Calculated properties

a-InGaZnO (In:Ga:Zn = 1:3:6), In atom (neighbours O at 2.17, 2.17, 2.19, 2.21, 2.21 and 2.24 Å; nearest metal Zn at 2.97 Å), pristine, quenched model 1 by r2SCAN ΔSCF (remark: not checked against measurements; a learned potential made the glass) => core-level In 3d binding-energy shift (relative to its element's mean in the defect-free film) -0.15 eV
underdense amorphous InGaZnO<sub>4</sub> of density 5.53 g/cm³, nearest metal to an H on metal at an O vacancy holding two H (charge 0) by r2SCAN ΔSCF (remark: not checked against measurements; a learned potential made the glass; some sites aren't minima in HSE06) => core-level In 3d binding-energy shift (relative to its element's mean in the defect-free film, mean over 6 sites where that is In) 0.05 eV, core-level In 3d binding-energy shift (relative to its element's mean in the defect-free film, lowest of 6 sites where that is In) -0.20 eV, core-level In 3d binding-energy shift (relative to its element's mean in the defect-free film, highest of 6 sites where that is In) 0.19 eV, scatter (1σ) of the core-level In 3d binding-energy shift (over 6 sites where that is In) 0.14 eV
a-InGaZnO (In:Ga:Zn = 5:1:3), In atom (neighbours O at 2.04, 2.07, 2.11, 2.17 and 2.56 Å; nearest metal Ga at 3.22 Å; 2.47 Å from the defect) at an O vacancy (charge +2; the missing O was bonded to 3 In; nearest metals In at 2.1 Å, In at 2.4 Å, In at 2.5 Å, Ga at 3.1 Å and Zn at 3.5 Å) by HSE06 ΔSCF on r2SCAN geometries (remark: not checked against measurements; a learned potential made the glass; without the cell's charged background, about 0.2 eV higher per unit of positive charge) => core-level In 3d binding-energy shift (relative to its element's mean in the defect-free film) 0.36 eV
a-InGaZnO (In:Ga:Zn = 5:1:6), In atom (with a share of the trapped electrons; neighbours O at 2.06, 2.13, 2.25 and 2.27 Å; nearest metal Zn at 3.18 Å; 1.96 Å from the defect) at an O vacancy holding one H (charge -1; as H on metal; the missing O was bonded to 1 In, 1 Ga and 1 Zn; nearest metals In at 1.7 Å, In at 2.0 Å, In at 2.3 Å, Zn at 2.3 Å and Zn at 3.7 Å) by HSE06 ΔSCF on r2SCAN geometries (remark: not checked against measurements; a learned potential made the glass; the structure isn't a minimum in HSE06; metals trap two of the electrons, and in HSE06 such forms are almost never as stable as charge +1; without the cell's charged background, about 0.2 eV higher per unit of positive charge) => core-level In 3d binding-energy shift (relative to its element's mean in the defect-free film) -0.41 eV
a-InGaZnO (In:Ga:Zn = 1:1:4), In atom (with a share of the trapped electrons; neighbours O at 2.17, 2.17 and 2.43 Å; nearest metal Zn at 2.70 Å; 1.08 Å from the defect) at an O vacancy (charge 0; the missing O was bonded to 1 In, 1 Ga and 1 Zn; nearest metals In at 1.1 Å, Zn at 1.8 Å, Ga at 2.9 Å, Zn at 3.1 Å and Zn at 3.3 Å) by r2SCAN ΔSCF (remark: not checked against measurements; a learned potential made the glass) => core-level In 3d binding-energy shift (relative to its element's mean in the defect-free film) 0.22 eV
a-Al<sub>2</sub>O<sub>3</sub>-coated a-In<sub>3</sub>GaZn<sub>2</sub>O<sub>8</sub>, In atom (bonded to 6 O at 2.12 to 2.28 Å; 6.6 Å into the amorphous In3GaZn2O8 from the interface) in a stack by HSE06 ΔSCF (remark: atoms' shifts narrowly missed their lab check; one small model of the interface) => core-level In 3d binding-energy shift (relative to the mean line inside the amorphous In3GaZn2O8) -0.36 eV
a-InGaZnO (In:Ga:Zn = 1:2:1), In atom (with a share of the trapped electrons; neighbours O at 2.16, 2.34, 2.40 and 2.64 Å; nearest metal Ga at 2.94 Å; 2.52 Å from the defect) at an O vacancy holding one H (charge -1; as H on metal; the missing O was bonded to 1 In and 2 Ga; nearest metals Ga at 1.9 Å, In at 2.5 Å, Ga at 2.7 Å, In at 3.0 Å and In at 3.6 Å) by HSE06 ΔSCF on r2SCAN geometries (remark: not checked against measurements; a learned potential made the glass; metals trap two of the electrons, and in HSE06 such forms are almost never as stable as charge +1; includes a lasting rearrangement of the glass; without the cell's charged background, about 0.2 eV higher per unit of positive charge) => core-level In 3d binding-energy shift (relative to its element's mean in the defect-free film) -0.77 eV
indium zinc oxide (amorphous, 1 In per 3 Zn), In atom (neighbours O at 2.12, 2.16, 2.22, 2.23, 2.32 and 2.40 Å; nearest metal Zn at 3.01 Å), pristine, quenched model 1 by r2SCAN ΔSCF (remark: not checked against measurements; a learned potential made the glass) => core-level In 3d binding-energy shift (relative to its element's mean in the defect-free film) 0.26 eV
indium zinc oxide (amorphous, 1 In per 1 Zn), In atom (neighbours O at 2.10, 2.18, 2.18, 2.19, 2.27 and 2.42 Å; nearest metal In at 3.23 Å; 3.53 Å from the defect) at an O vacancy (charge +2; the missing O was bonded to 3 In and 1 Zn; nearest metals In at 2.1 Å, Zn at 2.5 Å, In at 2.6 Å, In at 2.6 Å and In at 3.5 Å) by HSE06 ΔSCF on r2SCAN geometries (remark: not checked against measurements; a learned potential made the glass; includes a lasting rearrangement of the glass; without the cell's charged background, about 0.2 eV higher per unit of positive charge) => core-level In 3d binding-energy shift (relative to its element's mean in the defect-free film) -0.34 eV
a-InGaZnO (In:Ga:Zn = 4:1:1), In atom (neighbours O at 2.10, 2.12, 2.17, 2.18, 2.18 and 2.35 Å; nearest metal In at 3.03 Å), pristine, quenched model 3 by LAK ΔSCF on r2SCAN geometries (remark: not checked against measurements; a learned potential made the glass) => core-level In 3d binding-energy shift (relative to its element's mean in the defect-free film) -0.11 eV
amorphous In2O3, In atom (neighbours O at 2.04, 2.06, 2.09 and 2.10 Å; nearest metal In at 3.29 Å; 2.84 Å from the defect) at interstitial H (charge +1; as a hydroxyl; nearest metals In at 2.7 Å, In at 2.8 Å, In at 3.1 Å, In at 3.2 Å and In at 3.2 Å) by r2SCAN ΔSCF (remark: not checked against measurements; a learned potential made the glass; includes a lasting rearrangement of the glass; without the cell's charged background, about 0.2 eV higher per unit of positive charge) => core-level In 3d binding-energy shift (relative to its element's mean in the defect-free film) 0.86 eV
a-InGaZnO (In:Ga:Zn = 2:1:1), In atom (neighbours O at 2.06, 2.07, 2.07 and 2.13 Å; nearest metal In at 3.24 Å; 2.23 Å from the defect) at an O vacancy (charge +2; the missing O was bonded to 3 In; nearest metals In at 2.2 Å, In at 2.5 Å, Ga at 2.7 Å, Zn at 2.7 Å and Zn at 2.8 Å) by r2SCAN ΔSCF (remark: not checked against measurements; a learned potential made the glass; includes a lasting rearrangement of the glass; without the cell's charged background, about 0.2 eV higher per unit of positive charge) => core-level In 3d binding-energy shift (relative to its element's mean in the defect-free film) 0.67 eV